First-principles data

Within r²SCAN+rVV10, a top Al atom (originally bonded to 6 F) carrying 3 SCH3 (the surface has 3 F fewer) on sixfold-coordinated site on the α-AlF3 (01-12) surface (lateral cell area of 1.92 nm²) (remark: a state may be metastable) is found to have a Bader charge q of the aluminum atom of 2.48 e, a Q_Bader(ligands, total) of -2.15 e, an outward displacement of the Al atom of 0.73 angstrom, a shortest bond distance from the Al atom to the surface of 1.80 angstrom and a number of surface atoms still bonded to the Al atom of 2. Within r²SCAN+rVV10, a top Al atom (originally bonded to 3 F and 3 O) carrying 1 OiPr (the surface has 1 F fewer) on surface-fluorinated α-Al2O3(0001), 10.2 F nm⁻² (1.37 nm² cell of a rebuilt version of the surface) (remark: the surface has many rebuilt forms, and lower ones may exist) is found to have a Bader charge q of the aluminum atom of 2.61 e, a Q_Bader(ligands, total) of -0.81 e, an outward displacement of the Al atom of 0.03 angstrom, a shortest bond distance from the Al atom to the surface of 1.74 angstrom and a number of surface atoms still bonded to the Al atom of 5.